Within GGA-PBE, anatase hafnium(IV) oxide (space group #141) is found to have a lowest optical phonon at the zone centre (negative if imaginary) of 114.0 cm⁻¹ and a mean electronic relative permittivity of 4.080. In experiments on HfO2 (phase not stated), the electronic permittivity is 4 (from refractive index squared).